We ran DFT-r2SCAN on Au2Pd9Mo in P4/mmm, #123 and found that its Mo 4d contribution to N(EF) in states per eV per Mo atom is 1.81, its Pd 4d contribution to N(EF) in states per eV per Pd atom is 0.86 and its Au 5d contribution to N(EF) in states per eV per Au atom is 0.32.

We ran r²SCAN+U on CuFeTeO6 in P42nm and found that its Pugh's ratio B/G is 2.00, its longitudinal wave velocity is 7.38 km/s, its transverse wave speed cT is 4.04 km/s, its mean acoustic wave velocity is 4.50 km/s, its Debye temperature (ΘD) is 612 K and its theoretical minimum κL is 1.8 W m-1 K-1.

We ran DFT-r2SCAN on Pt5As in C2/m, #12 and found that its mean atomic volume is 15.5 Å^3/atom.

When Y6CuAu5 in Cmmm is calculated with DFT-r2SCAN, the Y 4d contribution to N(EF) in states per eV per Y atom is 0.70, the Cu 3d contribution to N(EF) in states per eV per Cu atom is 0.10 and the Au 5d contribution to N(EF) in states per eV per Au atom is 0.083.